Computed values

With PET-OMat-S (machine-learned potential), we obtain for ScAlBr5Cl (space group P1) a ΔEf of -1.5 eV atom⁻¹.